ordered Sn<sub>0.5</sub>Ge<sub>0.5</sub>O<sub>2</sub>, freestanding sheet, uniaxial ε = +0.8% along the shortest lattice translation by rigid-ion Morse (force field) -> strain energy per atom 0.775 meV per atom, uniaxial stress as force per unit width (positive for tension) 1.130 N/m
NbScSi<sub>4</sub> in I4/mmm, #139 by DFT (PBEsol) -> cell volume per atom 17.1 A^3/atom
PdPtFe in P3m1, #156, with the lattice vectors of FePtNi by r2SCAN meta-GGA -> density of electronic states g(E) within roughly 0.2 eV on either side of the Fermi level 0.612 states/eV per atom, average band velocity magnitude at E<sub>F</sub> 5.552 10⁵ m/s, electron spin polarization in an energy window around E<sub>F</sub> -52.73 %, maximum site-projected spin moment 3.152 μB
KGeI<sub>2</sub>Br in P4/mmm, #123 by AM05 -> isotropic shear modulus μ (Hill approximation) 11.81 GPa, polycrystalline Young's modulus (Hill) 29.95 GPa, c<sub>11</sub> 49.46 GPa, c<sub>12</sub> 6.71 GPa, c<sub>13</sub> 7.61 GPa